Calculations on the (1 1 0) surface plane of calcium pyroniobate [C2/m] (t_film = 10.9 Å) with sX-LDA yield a calculated direct gap E_g,dir of 5.420 eV.
Calculations on the (110) surface of HfSnS3Se [Imm2] (15.6 Å film) with DFT-HSE06 yield a calculated direct gap E_g,dir of 1.456 eV.
Calculations on the (0 1 0) surface plane of MgCd₂SSe₂ [Cmc2₁] (t_film = 10.9 Å) with HISS yield a calculated direct gap E_g,dir of 3.016 eV.
With WC, we obtain for the (0001) surface plane of magnesium boron nitride [P6₃/m] (t_film = 6.7 Å) a calculated direct gap E_g,dir of 2.068 eV.
Calculations on the (1 0 0) surface plane of Na₂ZnPH [P2₁/m] (t_film = 6.0 Å) with DFT-PBEsol yield a calculated direct gap E_g,dir of 0.879 eV.
With GW (G0W0@r²SCAN), we obtain for AgBSe₂ [P1̄] a calculated direct gap E_g,dir of 2.125 eV.
With TASK, we obtain for NbSe₂Cl₂ [P1̄] a calculated direct gap E_g,dir of 1.578 eV.
With HISS, we obtain for the (1 0 0) surface plane of Zn₅SeTe₄ [I4̄m2] (t_film = 4.2 Å) a calculated direct gap E_g,dir of 3.168 eV.